DFT results

compound  symmetry  case  functional  result
ZrRh5Si  P4/mmm  neutral Ar interstitial, 28-atom cell  AM05  average DOS within approximately ±0.4 eV of the Fermi level 0.754 states/eV per atom
ScAlO₃ perovskite  -  tantalum-for-aluminum substitution (TaAl), 1 of 8 replaced  v2-sregTM  net spin magnetisation per cell 1.997 Bohr magnetons
RuAl₆Si₂  P6̄2m  (101̄0) face, film 5.8 angstroms in thickness  r2SCAN meta-GGA  work function φ 4.04 eV
Mg₃PtAl₃Ge₂  P6̄2m  -  optB88-vdW  average DOS within approximately ±0.2 eV of the Fermi level 0.206 states/eV per atom